Calculations on one impact of a neutral 25 eV Ar atom on β-Si3N4(0001) with 6.0 Si-H and 6.0 NH per nm² (incident along the normal, on a line that passes 0.10 Å from H 0.6 Å above the top and 0.53 Å from N 0.2 Å below the top, slab at 0 K) with r²SCAN molecular dynamics (remark: not checked against measurements; a longer run might end differently; one trajectory, not a mean) yield a number of the slab's bonds left broken of 0.00.
With r²SCAN molecular dynamics, we obtain for one impact of a neutral 25 eV Kr atom on Si(100)-(2×1), with one Br on each dimer atom (incident along the normal, aimed at a point 0.1 Å from the highest Si atom, on a line that passes 0.77 Å from Br 2.1 Å above the top and 0.10 Å from Si at the top, slab at 0 K) (remark: not checked against measurements; one trajectory, not a mean) a number of the slab's bonds left broken (between the atoms that remain, after relaxing) of 3 and a number of new bonds in the slab (between the atoms that remain, after relaxing) of 5.
Calculations on one impact of a neutral 25 eV H atom on uncovered MgO(100) substrate (incident along the normal, aimed at a point 0.1 Å from the highest Mg atom, on a line that passes 0.10 Å from Mg at the top and 0.09 Å from O 2.1 Å below the top, slab at 0 K) with r²SCAN molecular dynamics (remark: not checked against measurements; the pseudopotentials make the closest collision's repulsion too high; one trajectory, not a mean) yield a number of the slab's bonds left broken of 0.00.
With r²SCAN molecular dynamics, we obtain for one impact of a neutral 50 eV Ar atom on α-cristobalite SiO2(101) with 4.9 single silanols per nm², after adding 2.5 HF per nm² (incident along the normal, aimed at a point 0.1 Å from the highest Si atom, on a line that passes 0.65 Å from F 0.4 Å above the top and 0.10 Å from Si 1.1 Å below the top, slab at 0 K) (remark: not checked against measurements; a longer run might end differently; an atom too slow to escape was removed all the same; one trajectory, not a mean) a number of the slab's bonds left broken (between the atoms that remain, after relaxing) of 1 and a number of new bonds in the slab (between the atoms that remain, after relaxing) of 2.
Calculations on one impact of a neutral 25 eV He atom on clean W(100) (normal incidence, aim line 1.81 Å off one topmost W and 1.89 Å off a second topmost W, 0 K) with r²SCAN molecular dynamics (remark: not checked against measurements; one trajectory, not a mean) yield a number of the slab's bonds left broken (between the atoms that remain, after relaxing) of 6 and a number of new bonds in the slab (between the atoms that remain, after relaxing) of 1.